Computed values

SiH(CH3)3* → SiH(CH3)2* + CH3* on Ru(0001) with 5.9 CH3/nm² preadsorbed, slab area 1.02 × 10⁻¹⁴ cm² per cell / harmonic transition-state theory on rev-vdW-DF2 (remark: this method missed its lab check on clean surfaces' barriers; an adsorbed state may be short-lived; only an estimate, as no saddle converged; may be too fast, as any rise to the separated fragments isn't counted) / log10 of the forward rate constant in s⁻¹ (200 °C) 4.5 / log10 of the forward rate constant in s⁻¹ (300 °C) 5.6 / log10 of the forward rate constant in s⁻¹ (400 °C) 6.4
amorphous In-Zn mixed oxide with a molar In-to-Zn ratio of 2:1, In atom (bonded to 5 O; to 6 O without the defect; 2.37 Å from the defect) at an O vacancy (charge +2; the missing O was bonded to 4 In; nearest metals In at 2.4 Å, In at 2.4 Å, In at 2.7 Å, In at 2.9 Å and Zn at 3.6 Å) / HSE06 on r²SCAN geometries (remark: such values missed their lab check, which had only other elements; a learned potential made the glass) / quadrupole coupling C_Q of ¹¹⁵In -221 MHz
hydroxylated α-Al2O3(1-102), with 4.1 terminal OH and 4.1 bridging OH per nm², surface Al atom (bonded to 5 O, and to O of the adsorbate; 1.6 Å below the adsorbate-free surface's top heavy atom; one of 2 alike) beside reacted acetylacetone (enol) (split into C5H7O2 (on Al) and H (on O)), coverage 0.82 per nm² / HSE06 ΔSCF on r²SCAN+rVV10 geometries (remark: other products may be lower) / core-level Al 2p3/2 binding-energy shift (relative to the substrate's own line) 0.55 eV
1L-WSe2 on polar 1L-Ga2Se3 (α-In2Se3 type), 2×2 on (√3×√3)R30°, polar layer strained, dipole toward WSe2 minus dipole away from WSe2 / optB86b-vdW (remark: not checked against measurements) / change in the electrostatic potential step (vacuum above minus below) 2.067 V
InAl7N8 (Cm, monoclinic), potassium interstitial, chemically ordered alloy / r2SCAN (remark: this charge state isn't settled) / distance from the K atom to its nearest neighbour, N (charge 0) 2.19 Å
3C-GaP, germanium-on-phosphorus substitution, charge 0, spin 1/2, about C1 symmetry, nucleus: Ga with 3 P at 2.34 to 2.36 Å and 1 Ge at 2.52 Å, 2.52 Å from the atom with the most spin / DD-PBE0 on HSE06 geometries (remark: sensitive to the k-mesh; the isotropic part lacks core polarization) / isotropic ⁶⁹Ga hyperfine coupling a 58.9 MHz / axial ⁶⁹Ga hyperfine coupling b (A∥ = a + 2b) 39.3 MHz
hexagonal La2O3, defect pair of a strontium-on-lanthanum substitution and a hafnium-on-lanthanum substitution, charge 0, on the O site with 4 La at 2.37 to 2.45 Å, atom: Hf with 6 O at 2.08 to 2.20 Å, part of the defect / HSE06 ΔSCF on r²SCAN geometries (remark: such values missed their lab check, which had only other elements; the frozen core may make Hf's shifts 10 to 20% too large) / core-level Hf 4f binding-energy shift (relative to Hf on La's site at charge +1) -0.14 eV
InGaZnO4, recoiling O atom, layered, Ga/Zn-ordered structure, axes b < a < c, bonded to 1 Ga and 3 In, 182-atom cell at 0 K, kicked along [-1 0.49 -0.37], 60° from pointing at a bonded neighbour, on a line that passes 0.8 Å from the Zn atom 3.7 Å ahead, one trajectory after a recoil of 20.6 eV / r²SCAN molecular dynamics (remark: may be off, as a trajectory didn't conserve energy well; may depend on the k-points and the cell's size) / potential energy over the perfect crystal's (at 2.85 fs) 0.92 eV / potential energy over the perfect crystal's (at 4.29 fs) 1.88 eV / potential energy over the perfect crystal's (at 5.74 fs) 2.96 eV / potential energy over the perfect crystal's (at 8.75 fs) 5.29 eV / potential energy over the perfect crystal's (at 12.84 fs) 8.03 eV / potential energy over the perfect crystal's (at 18.42 fs) 11.48 eV